PBEsol predicts that an ultrathin sheet of SSeZr (+0.5% biaxial strain in its plane) has a mean distance to the nearest neighbour of 2.591 Å, a height between the outermost atoms of 3.008 Å, a shortest distance from Se to its first shell of neighbours of 2.685 Å and a longest distance from Se to its first shell of neighbours of 2.685 Å.

PBE gives Zn3P2O8 in C2/c (+2.4% uniaxial strain along [001], other dimensions held) a mean distance to the nearest neighbour of 1.639 Å, a shortest distance from P to its first shell of neighbours of 1.526 Å and a longest distance from P to its first shell of neighbours of 1.587 Å.

r2SCAN gives C5Hf8 in R-3m (on the lattice of Ti8C5) a mean distance to the nearest neighbour of 2.155 Å and a mean distance from the Hf site to its first shell of neighbours of 2.157 Å.

PBEsol gives Ag3Ni in Pm-3m (on the lattice of PtAg3) a mean distance to the nearest neighbour of 2.834 Å and a mean distance from the Ni site to its 12 nearest neighbours of 2.834 Å.

PBE gives GaInS3 in R3c (+1.5% shear strain between [11-20] and [1-100]) a mean distance to the nearest neighbour of 2.431 Å, a shortest distance from Ga to its first shell of neighbours of 2.387 Å and a longest distance from Ga to its first shell of neighbours of 2.699 Å.

r2SCAN+D3(BJ) predicts that Hf2S6Ti in C2/m (+2% biaxial strain in the (001) plane, other dimensions held) has a mean distance to the nearest neighbour of 2.490 Å, a shortest distance from Hf to its first shell of neighbours of 2.525 Å and a longest distance from Hf to its first shell of neighbours of 2.565 Å.

PBE+D3(BJ) predicts that SbScSeTe2 in R3m (-3% biaxial strain in the (0001) plane, other dimensions held) has a mean distance to the nearest neighbour of 2.821 Å, a shortest distance from Se to its first shell of neighbours of 2.735 Å and a longest distance from Se to its first shell of neighbours of 3.085 Å.

PBEsol gives an ultrathin sheet of ordered Ta0.5Nb0.5Te2 a mean distance to the nearest neighbour of 2.771 Å, a height between the outermost atoms of 3.751 Å, a lattice constant a of 3.612 Å, a lattice constant b of 6.308 Å and a mean distance from the Te site to its 3 nearest neighbours of 2.782 Å.

PBE gives LiO6RbTa2 in Pmm2 (on the lattice of KLiTa2O6) a mean distance to the nearest neighbour of 2.033 Å and a mean distance from the Rb site to its 12 nearest neighbours of 2.872 Å.

PBEsol predicts that Ti6BSi2 in P-62m (+1.6% biaxial strain in the (0001) plane, other dimensions held) has a mean distance to the nearest neighbour of 2.504 Å, a shortest distance from B to its first shell of neighbours of 2.312 Å and a longest distance from B to its first shell of neighbours of 2.312 Å.

PBE+D3(BJ) gives HfSSe in P3m1 (+1% biaxial strain in the (0001) plane, other dimensions held) a mean distance to the nearest neighbour of 2.587 Å, a shortest distance from Hf to its first shell of neighbours of 2.542 Å and a longest distance from Hf to its first shell of neighbours of 2.677 Å.

PBE+D3(BJ) predicts that BiBrS in Pnma (on the lattice of BiSCl) has a mean distance to the nearest neighbour of 2.778 Å and a mean distance from the Br site to its 2 nearest neighbours of 3.062 Å.

PBE gives Br4ORb6 in R-3c (on the lattice of Cs6OBr4) a mean distance to the nearest neighbour of 3.113 Å and a mean distance from the Rb site to its first shell of neighbours of 2.784 Å.

PBE predicts that AuCuIn8Mn2 in P422 (+2% uniaxial strain along [110], other dimensions held) has a mean distance to the nearest neighbour of 2.838 Å, a shortest distance from Mn to its first shell of neighbours of 2.796 Å and a longest distance from Mn to its first shell of neighbours of 2.964 Å.

LDA predicts that ordered Ba0.5Sr0.5O in R-3m (+1.5% shear strain between [0001] and [11-20]) has a mean distance to the nearest neighbour of 2.595 Å, a shortest distance from O to its first shell of neighbours of 2.565 Å and a longest distance from O to its first shell of neighbours of 2.721 Å.

PBE+D3(BJ) predicts that In2P2SbSc in P-6m2 (on the lattice of ScIn2P2As) has a mean distance to the nearest neighbour of 2.606 Å and a mean distance from the Sb site to its 5 nearest neighbours of 2.849 Å.

rev-vdW-DF2 gives MoSe4Ta in P-6m2 (on the lattice of TaMoS4) a mean distance to the nearest neighbour of 2.534 Å and a mean distance from the Se site to its 3 nearest neighbours of 2.534 Å.

PBEsol predicts that fluorite-type O2Sn (on the lattice of ZrO2) has a mean distance to the nearest neighbour of 2.194 Å and a mean distance from the Sn site to its 8 nearest neighbours of 2.194 Å.

LDA gives CdO7V2Zn in C2 (+2.25% biaxial strain in the (001) plane, other dimensions held) a mean distance to the nearest neighbour of 1.786 Å, a shortest distance from Zn to its first shell of neighbours of 2.082 Å and a longest distance from Zn to its first shell of neighbours of 2.159 Å.

PBEsol predicts that a sheet of NiCl2 (on the lattice of ZnCl2) has a mean distance to the nearest neighbour of 2.385 Å, a height between the outermost atoms of 2.494 Å and a mean distance from the Ni site to its 6 nearest neighbours of 2.385 Å.

PBE gives AlGa5N6 in Cm (-3.6% uniaxial strain along [010], other dimensions held) a mean distance to the nearest neighbour of 1.921 Å, a shortest distance from N to its first shell of neighbours of 1.888 Å and a longest distance from N to its first shell of neighbours of 1.972 Å.

PBEsol gives an ultrathin sheet of AlO3Sc a mean distance to the nearest neighbour of 1.901 Å, a height between the outermost atoms of 4.471 Å, a lattice constant a of 3.111 Å and a mean distance from the Sc site to its 4 nearest neighbours of 1.927 Å.

PBEsol gives O2Ti(B) (+3% biaxial strain in the (001) plane, other dimensions held) a mean distance to the nearest neighbour of 1.883 Å, a shortest distance from Ti to its first shell of neighbours of 1.779 Å and a longest distance from Ti to its first shell of neighbours of 2.161 Å.

PBEsol gives ordered Ge0.25Si0.75O2 in C2 (+1.6% biaxial strain in the (001) plane, other dimensions held) a mean distance to the nearest neighbour of 1.633 Å, a shortest distance from Ge to its first shell of neighbours of 1.740 Å and a longest distance from Ge to its first shell of neighbours of 1.744 Å.